[one-shot HSE06 on r²SCAN+rVV10 orbitals and geometries] a free-standing (001) film of 8 cation layers cut from polar orthorhombic (Pca21) HfO2, polar axis c, 1×2 cell, with 1 × (O²⁻ added on the positive face and O²⁻ taken off on the negative face) per 52 Å² cell (remark: this method missed its lab check; the k-mesh can miss a band edge): ionisation energy I from bulk E_v at the surface with positive bound charge = 8.43 eV, IP (bulk VBM, P⁻ surface) = 8.43 eV
[r²SCAN+rVV10] free-standing (110) film of 7 cation layers cut from zinc blende (F-43m) AlN, indexed on a 4.4 × 4.4 × 4.4 Å cell, bare (remark: the same calculation in HSE06 missed its lab check; the k-mesh can miss a band edge): ionisation energy from the bulk band edge (mean of both faces) = 6.48 eV
[one-shot HSE06 on r²SCAN+rVV10 orbitals and geometries] a free-standing (010) film of 6 cation layers cut from monoclinic (P21/c) Hf0.5Zr0.5O2, Hf and Zr in alternate planes, with 2 H2O taken up on each face per 27 Å² cell (remark: this method missed its lab check; sensitive to the arrangement of H; the k-mesh can miss a band edge): ionisation energy from the bulk band edge (mean of both faces) = 6.74 eV
[one-shot HSE06 on r²SCAN+rVV10 orbitals and geometries] a free-standing (011) film of 8 cation layers cut from antipolar orthorhombic (Pbca) ZrO2, indexed on a 10.1 × 5.3 × 5.1 Å cell, with 6 H2O taken up on each face per 74 Å² cell (remark: not checked against measurements; sensitive to the arrangement of H; the k-mesh can miss a band edge): two-surface average ionization energy (IE) = 6.72 eV, electron affinity averaged over both surfaces = 1.25 eV, computed energy band gap (counting any surface states) = 5.48 eV
[HSE06 on r²SCAN+rVV10 geometries] (100)-cut slab of alpha-PbO₂-type TiO₂ (Pbcn) with 4 cationic layers and vacuum on both sides, indexed on a 4.5 × 5.5 × 4.9 Å cell, bare (remark: not checked against measurements; the k-mesh can miss a band edge): two-surface average ionization energy (IE) = 8.89 eV, electron affinity averaged over both surfaces = 4.85 eV, computed energy band gap (counting any surface states) = 4.04 eV
[one-shot HSE06 on r²SCAN+rVV10 orbitals and geometries] freestanding (1̄11)-oriented monoclinic HfO₂ (P21/c) thin film with a thickness of 6 cation layers, bare, doped with 2 Nd for Hf and 1 O vacancy per 44 Å² cell, dopants in the outermost cation layer (remark: not checked against measurements; the k-mesh can miss a band edge; 4f levels left out): dopant-side surface ionization potential = 6.19 eV, IP (far surface) = 7.60 eV, dopant-side electron affinity = 1.36 eV, E_EA at the face opposite the dopant side = 2.78 eV, computed energy band gap (counting any surface states) = 4.82 eV